Dissolved W in Mo2C in Pbcn (rich limits set by the pure elements or spontaneous vacancies, ignoring other compounds) was studied in r2SCAN meta-GGA (remark: not checked against measurements; this route is in doubt), where its activation energy for interstitial diffusion at equilibrium under Mo-rich conditions, referenced to the most stable site equals 6.90 eV and its activation energy for interstitial diffusion at equilibrium under C-rich conditions, referenced to the most stable site equals 7.16 eV. A surface Si atom (bonded to 3 O, and to S of the adsorbate; 1.8 Å below the adsorbate-free surface's top heavy atom) beside the adsorbed product of the step OH* + EtSH → SEt* + H2O on (101) face of alpha-cristobalite SiO2 carrying 4.9 hydroxyls per square nanometre as single silanols (adsorbed at a surface density of 0.61 × 10¹⁴ per cm²) was studied in r2SCAN ΔSCF on r2SCAN+rVV10 geometries (remark: its lab check passed, but had no case like this; the product may have lower forms), where its silicon 2p3/2 ionisation energy referred to the adsorbate-free surface's vacuum level after calibration against a single measured line equals 108.35 eV, its XPS chemical shift of Si 2p3/2 from the substrate component equals -0.29 eV, its ΔBE_initial(Si 2p3/2) vs. substrate peak equals 0.10 eV and its Si 2p3/2 core-level shift from the substrate line (final-state part only) equals -0.39 eV. Within ωB97M-V//PBE0-D3(BJ), the gas-phase reaction Fe(iPrCp)2 → Fe(iPrCp) + iPrCp (remark: not checked against measurements; unsure, as CCSD(T) disagrees; a ground state's spin is unsure) is found to have a bond dissociation enthalpy (BDE) at 298 K of 427.9 kJ mol⁻¹, a ΔG (298 K, 1 bar) of 349 kJ mol⁻¹, a ΔG (500 K, 1 bar) of 294 kJ mol⁻¹ and a ΔG (700 K, 1 bar) of 239 kJ mol⁻¹. SiN(CH3)2/MoSi2(110) (tetragonal phase, Mo/Si-terminated) was studied in rev-vdW-DF2, where its closest N(ads)–Mo(surf) contact equals 2.28 Å, its shortest adsorbate-surface Si-Si bond length equals 2.33 Å, its closest Si(ads)–Mo(surf) contact equals 2.80 Å, its internal C-N bond length of the adsorbate equals 1.48 Å and its internal N-Si bond length of the adsorbate equals 1.89 Å.